Simulation summary

Q: What does PBEsol ΔSCF on r2SCAN+rVV10 geometries give for a C atom (in CH3Ga; bonded to 3 H and Ga) of reacted GaMe3 (split into CH3Ga (on Ru) and 2 × CH3 (on Ru)) on bare Ru(0001) (coverage 0.99 per nm²) (remark: not checked against measurements; other products may be lower)?
A: The ΔBE(C 1s) vs. C bonded to 3 H and Ga in GaMe3(g) (adsorbate-free surface work function added) is -0.70 eV.

Task: estimate the r2SCAN ΔSCF on r2SCAN+rVV10 geometries result for a C atom (bonded to H and 2 C, and to Si of the surface) of intact adsorbed acetylacetone (enol) on clean (0001) surface of β-Si₃N₄ (coverage 0.67 per nm²) (remark: not checked against measurements; the surface is metastable, as it has a lower form; at best metastable, as a reacted form is lower).
Answer: shift in carbon 1s binding energy from that of carbon bonded to hydrogen and 2 carbon atoms in acetylacetone vapour 0.78 eV, initial-state part of the C 1s shift (relative to C bonded to H and 2 C in gaseous Hacac) 2.22 eV and final-state (screening) part of the C 1s shift (relative to C bonded to H and 2 C in gaseous Hacac) -1.44 eV

Q: What does HSE06 ΔSCF on r2SCAN+rVV10 geometries give for a C atom (bonded to 2 H, C and S) of intact adsorbed EtSH on fluorinated monoclinic HfO₂(1̄11) with a surface F density of 18.3 × 10¹⁴ cm⁻² (coverage 0.76 per nm²) (remark: not checked against measurements; the surface is metastable, as it has a lower form; a bond of the surface opens)?
A: The core-level C 1s binding-energy shift (relative to C bonded to 2 H, C and S in gaseous EtSH) is 0.03 eV.

Task: estimate the RPBE ΔSCF on r2SCAN+rVV10 geometries result for a C atom (in C8H13Pt; bonded to 3 C) of the adsorbed product of the step Pt(MeCp)Me3 → Pt(MeCp)Me2* + Me* on pristine Ir(111) (coverage 0.98 per nm²) (remark: not checked against measurements; the product may have lower forms).
Answer: core-level C 1s binding-energy shift (relative to C bonded to 3 C and Pt in gaseous Pt(MeCp)Me3, after adding the adsorbate-free surface's work function) -1.63 eV

Task: estimate the HSE06 ΔSCF on r2SCAN+rVV10 geometries result for a C atom (bonded to H and 2 C) of intact adsorbed pyrrole on bare α-Al2O3(0001) (coverage 0.73 per nm²) (remark: not checked against measurements).
Answer: core-level C 1s binding-energy shift (relative to C bonded to H and 2 C in gaseous pyrrole) 0.10 eV

Q: What does r2SCAN ΔSCF on r2SCAN+rVV10 geometries give for a C atom (in a molecule with no bond to the surface; bonded to 3 H and N; one of 2 alike) of intact adsorbed HNMe2 on α-quartz SiO₂(0001) with a geminal silanol density of 9.7 nm⁻² (coverage 0.70 per nm²) (remark: not checked against measurements)?
A: The core-level C 1s binding-energy shift (relative to C bonded to 3 H and N in gaseous HNMe2) is 0.95 eV, the initial-state part of the C 1s shift (relative to C bonded to 3 H and N in gaseous HNMe2) is 1.76 eV and the final-state (screening) part of the C 1s shift (relative to C bonded to 3 H and N in gaseous HNMe2) is -0.81 eV.

Task: estimate the HSE06 ΔSCF on r2SCAN+rVV10 geometries result for a C atom (in C3H7O; bonded to 3 H and C; one of 2 alike) of reacted acetone (turned into C3H7O (with H from the slab, on Si)) on Si(100)-2×1 surface saturated with H–Si–Si–OH dimers, all oriented the same way within a row (coverage 0.85 per nm²) (remark: not checked against measurements; other products may be lower).
Answer: core-level C 1s binding-energy shift (relative to C bonded to 3 H and C in gaseous acetone) -2.07 eV

Q: What does RPBE ΔSCF on r2SCAN+rVV10 geometries give for a C atom (in C10H9ClHf; bonded to 2 C and Hf, and to 2 Mo of the surface) of reacted HfCp2Cl2 (split into C10H9ClHf (on Mo), H (on Mo) and Cl (on Mo)) on pristine Mo(110) (coverage 0.89 per nm²) (remark: not checked against measurements; other products may be lower)?
A: The core-level C 1s binding-energy shift (relative to C bonded to H, 2 C and Hf in gaseous HfCp2Cl2, after adding the adsorbate-free surface's work function) is -1.64 eV.

Task: estimate the PBEsol ΔSCF on r2SCAN+rVV10 geometries result for a C atom (bonded to 3 H and C; one of 2 alike) of intact adsorbed tricarbonyl(2,3-dimethylbutadiene)ruthenium on pristine W(110) (coverage 0.88 per nm²) (remark: not checked against measurements; at best metastable, as a reacted form is lower; a charge-transfer final state, so the main line may lie higher).
Answer: core-level C 1s binding-energy shift (relative to C bonded to 3 H and C in gaseous Ru(dmbd)(CO)3, after adding the adsorbate-free surface's work function) -0.95 eV

Task: estimate the r2SCAN ΔSCF on r2SCAN+rVV10 geometries result for a C atom (in CH2F; bonded to 2 H and F, and to Si of the surface) of reacted CH2F2 (split into CH2F (on Si) and F (on Si)) on bare NiSi(010), in the setting Pnma, whose b is the shortest axis (coverage 0.89 per nm²) (remark: not checked against measurements; the thin slab distorts; the surface is metastable, as it has a lower form; other products may be lower).
Answer: ΔBE(C 1s) vs. C bonded to 2 H and 2 F in CH₂F₂(g) after adding Φ of the adsorbate-free surface -6.16 eV, initial-state term of the C 1s BE shift against C with bonds to 2 H and 2 F in CH₂F₂ vapour, after addition of the work function of the surface without the adsorbate -2.54 eV and final-state (screening) part of the C 1s shift (relative to C bonded to 2 H and 2 F in gaseous CH2F2, after adding the adsorbate-free surface's work function) -3.62 eV

Q: What does RPBE ΔSCF on r2SCAN+rVV10 geometries give for a C atom (in C6H15InN; bonded to 2 H and 2 C) of reacted (3-dimethylaminopropyl)dimethylindium (split into C6H15InN (on Cu) and CH3 (on Cu)) on pristine Cu(111) (coverage 1.14 per nm²) (remark: not checked against measurements; other products may be lower)?
A: The core-level C 1s binding-energy shift (relative to C bonded to 2 H and 2 C in gaseous InMe2(dmp), after adding the adsorbate-free surface's work function) is -1.04 eV.

Task: estimate the PBEsol ΔSCF on r2SCAN+rVV10 geometries result for a C atom (in CH3; bonded to 3 H, and to O of the surface) of reacted AlMe2Cl (split into CH3AlCl (on O) and CH3 (on O)) on bare a-InGaZnO₄ (coverage 0.86 per nm²) (remark: not checked against measurements; one small patch, and a learned potential made the glass; other products may be lower).
Answer: C 1s CLS (reference: C bonded to 3 H and Al in AlMe2Cl gas) 2.40 eV

Q: What does r2SCAN ΔSCF on r2SCAN+rVV10 geometries give for a C atom (in C2H6Ga; bonded to 3 H and Ga; one of 2 alike) of reacted GaMe3 (split into C2H6Ga (on Ge) and CH3 (on Ge)) on pristine p(2×2)-reconstructed Ge(100) with buckled dimers (coverage 0.78 per nm²) (remark: not checked against measurements; other products may be lower)?
A: The ΔBE(C 1s) vs. C bonded to 3 H and Ga in GaMe3(g) is -0.92 eV, the initial-state part of the C 1s shift (relative to C bonded to 3 H and Ga in gaseous GaMe3) is 0.88 eV and the final-state (screening) part of the C 1s shift (relative to C bonded to 3 H and Ga in gaseous GaMe3) is -1.80 eV.

Task: estimate the r2SCAN ΔSCF on r2SCAN+rVV10 geometries result for a C atom (bonded to 3 H and C; one of 3 alike) of intact adsorbed AlEt3 on bare TiN(100) (coverage 0.86 per nm²) (remark: not checked against measurements; the hole is probably overscreened in this small cell).
Answer: core-level C 1s binding-energy shift (relative to C bonded to 3 H and C in gaseous AlEt3, after adding the adsorbate-free surface's work function) -1.94 eV and final-state (screening) part of the C 1s shift (relative to C bonded to 3 H and C in gaseous AlEt3, after adding the adsorbate-free surface's work function) -1.81 eV